| Formula | System | Method | Remark | Result |
|---|---|---|---|---|
| a 5-layer stack of WSe2 in AbA BcB CaC AbA CaC stacking | sites lettered from the bottom, anions in capitals | optB86b-vdW | not checked against measurements | lattice constant a (taken from the isolated layer and kept fixed) 3.297 Å; interlayer binding energy per van der Waals gap 24.84 meV/Å^2; electrostatic potential step Δφ across the slab (vacuum above minus below) -101.9 mV; 2D electric polarization along the upward surface normal -0.902 pC/m |
| R-type BN bilayer whose stacking order changes from Ab Bc to Ab Ca as one layer slides over the other | under a vertical pressure of 1 GPa, sites lettered from the bottom, anions in capitals | optB86b-vdW | not checked against measurements | lattice constant a (taken from the isolated layer and kept fixed) 2.510 Å; electrostatic potential step change (top − bottom, in vacuum) -341.5 mV; half the magnitude of the change in 2D out-of-plane polarization on switching 1.512 pC/m; C11 (2D, monolayer) 289.3 N/m; C12 (2D, monolayer) 63.8 N/m |
| 5-layer stack of WS2 in AbA BcB AbA BaB CbC stacking | sites lettered from the bottom, anions in capitals | r²SCAN+rVV10 | - | lattice constant a (taken from the isolated layer and kept fixed) 3.173 Å |